r2SCAN+rVV10 predicts that C (space group P63/mmc) (graphitic structure, in tension along [0001], other stresses relaxed) has a shortest C-C distance (among the unstrained crystal's neighbours, at the highest stress) of 1.42 Å and a longest C-C distance (among the unstrained crystal's neighbours, at the highest stress) of 1.42 Å.
r2SCAN meta-GGA predicts that the (20-23) twin boundary in WC-type WC has a shortest C-C distance of 1.58 Å, a shortest C-W distance of 2.06 Å and a shortest W-W distance of 2.54 Å.